{"formula": "Ag7TlSe", "sg": "P4/nmm", "xc": "a learned potential, on a structure that the potential relaxed and DFT didn't", "volume by a learned potential, on a structure that it relaxed and DFT didn't [Å³ per atom]": 19.08, "formation energy by a learned potential, on a structure that it relaxed and DFT didn't [eV per atom]": -0.068, "energy above rivals by a learned potential, on a structure that it relaxed and DFT didn't [meV per atom]": 18}
{"formula": "MoWO₆", "sg": "Pc", "case": "temperature: 900, bands: hse06, carriers: electrons, doping: 19", "xc": "AMSET without the carriers' screening of phonons (r²SCAN's bands fitted to HSE06's, with spin-orbit coupling)", "mobility of electrons at 900 K by AMSET [cm²/(V s)]": 4, "mobility of electrons at 900 K by AMSET along the second-best axis [cm²/(V s)]": 4, "share of polar phonons in the pure crystal's scattering of electrons at 900 K [%]": 92, "rate at which polar phonons scatter electrons in the pure crystal at 900 K [per ps]": 423.9, "mobility with 10¹⁹ electrons per cm³ at 900 K by AMSET [cm²/(V s)]": 3, "conductivity with 10¹⁹ electrons per cm³ at 900 K by AMSET [S/cm]": 6}
{"formula": "Cu₂YSi₂", "sg": "I4/mmm", "xc": "DFT (PBEsol)", "bulk modulus [GPa]": 129}
{"formula": "antiperovskite Sr₃SbN", "sg": "Pm-3m", "xc": "DFT (r2SCAN)", "net magnetic moment [μB per atom]": 0.00}
{"formula": "Cu₃TlO₂", "sg": "P-3m1", "xc": "r²SCAN+U", "volume [Å³ per atom]": 16.4}
{"formula": "SiAsH", "sg": "R3m", "xc": "r²SCAN+rVV10", "bulk modulus [GPa]": 26}
{"formula": "Al₃Y₆LiS₁₄", "sg": "P3", "xc": "DFT (r2SCAN)", "formation energy [eV per atom]": -2.00}
{"formula": "r-boron monosulfide", "sg": "R-3m", "xc": "Meep, on r²SCAN+rVV10 with the gap of HSE06", "efficiency of a flat lens's zone at 633 nm [%]": 56}
{"formula": "Bi₈Se", "sg": "P-3m1", "xc": "r²SCAN+rVV10", "formation energy [eV per atom]": 0.01}
{"formula": "Pd₂BeS₃", "sg": "I-4m2", "xc": "DFT (r2SCAN)", "net magnetic moment [μB per atom]": 0.00}
{"formula": "Lu2In2Te3Se", "sg": "R-3m", "xc": "r²SCAN with the gap of HSE06, with independent particles", "film's extinction coefficient k at 365 nm": 1.88, "film's refractive index n at 365 nm": 4.56}
{"formula": "ZnNa₄P₂", "sg": "R-3m", "xc": "r²SCAN+rVV10", "net magnetic moment [μB per atom]": 0.00}
{"formula": "Zr₂S(10-10) surface", "sg": "P6₃/mmc", "xc": "DFT (r2SCAN)", "surface energy [J/m²]": 1.68}
{"formula": "Co₃Mn₃Ge₂Si(10-11) surface", "sg": "P-62m", "xc": "DFT (r2SCAN)", "surface energy [J/m²]": 1.61}
{"formula": "BaZn3GeN4", "sg": "Cm", "xc": "DFT (r2SCAN)", "density [g/cm³]": 6.48, "energy above competing phases [meV/atom]": 60, "cohesive energy [eV/atom]": 3.61}
{"formula": "Al₄NiTbGe₂", "sg": "R-3m", "xc": "DFT (r2SCAN)", "density [g/cm³]": 5.29, "energy above competing phases [meV/atom]": -50, "states at Fermi level [per eV per atom]": 0.16}
{"formula": "Cu2ZnTiTe4", "sg": "P-42m", "case": "temperature: 600, bands: hse06, carriers: holes, doping: 19", "xc": "r²SCAN's bands fitted to HSE06's (with spin-orbit coupling)", "band gap of the bands used, in HSE06 with spin-orbit coupling [eV]": 1.86}
{"formula": "CuTe₂ (copper ditelluride)", "sg": "Pa-3", "xc": "rev-vdW-DF2", "formation energy [eV per atom]": -0.01}
{"formula": "Pt2Ga2Ge", "sg": "P-3m1", "case": "(01-12) surface", "xc": "DFT (r2SCAN)", "work function [eV]": 4.61}
{"formula": "TaOBr2", "sg": "Pmmn", "case": "temperature: 300", "xc": "r²SCAN+rVV10", "lattice thermal conductivity along c at 300 K by the Boltzmann equation in r2SCAN [W/(m K)]": 11.13}
{"formula": "Ir₆RuV", "sg": "Immm", "xc": "DFT (r2SCAN)", "density [g/cm³]": 19.42, "cohesive energy [eV/atom]": 6.96, "states at Fermi level [per eV per atom]": 0.607}
{"formula": "Mg2SbN", "sg": "P63/mmc", "xc": "DFT (r2SCAN)", "bulk modulus [GPa]": 80}
{"formula": "Zn(OH)₂·H₂O", "sg": "P31c", "xc": "DFT (r2SCAN)", "density [g/cm³]": 2.21, "energy above competing phases [meV/atom]": 42, "cohesive energy [eV/atom]": 3.57}
{"formula": "BaK₂O", "sg": "Cmcm", "xc": "DFT (r2SCAN)", "density [g/cm³]": 1.93, "cohesive energy [eV/atom]": 2.95}
{"formula": "cuprite (red copper oxide)", "xc": "Boltzmann transport at a constant relaxation time (r²SCAN's bands fitted to HSE06's, with spin-orbit coupling)", "conductivity mass with 10²¹ holes per cm³ at 600 K [mₑ]": 2.43, "Seebeck coefficient with 10²¹ holes per cm³ at 600 K from the bands alone [μV/K]": 178, "ratio of the best axis's peak power factor with electrons at 600 K to the worst axis's at that doping": 1.0, "ratio of the best axis's peak power factor with holes at 600 K to the worst axis's at that doping": 1.0, "complexity factor with 10²¹ electrons per cm³ at 600 K": 1.2, "complexity factor with 10²¹ holes per cm³ at 600 K": 2.1}
{"formula": "AlRbTe₂(301) surface", "sg": "I4/mcm", "xc": "r²SCAN+rVV10", "surface energy [J/m²]": 0.37}
{"formula": "InThRaP₃", "sg": "Cmcm", "xc": "DFT (r2SCAN)", "density [g/cm³]": 6.30, "cohesive energy [eV/atom]": 4.45}
{"formula": "Al₂HgSb₂Te", "sg": "Imm2", "xc": "DFT (r2SCAN)", "density [g/cm³]": 5.56, "energy above competing phases [meV/atom]": 9, "cohesive energy [eV/atom]": 2.76}
{"formula": "Ir₂SrSb₂", "sg": "P4/nmm", "xc": "DFT (r2SCAN)", "remark": "the magnetic order is undecided", "net magnetic moment [μB per atom]": 0.05}
{"formula": "RhRuZrY₄N(30-1) surface", "sg": "C2", "xc": "DFT (r2SCAN)", "work function [eV]": 3.10}
{"formula": "scheelite-type hafnium germanate", "xc": "r²SCAN+rVV10", "bulk modulus [GPa]": 244, "observed": "bulk modulus = 242 GPa"}
{"formula": "Mg₂LiSbP", "sg": "P2₁", "xc": "rev-vdW-DF2", "formation energy [eV per atom]": -0.54}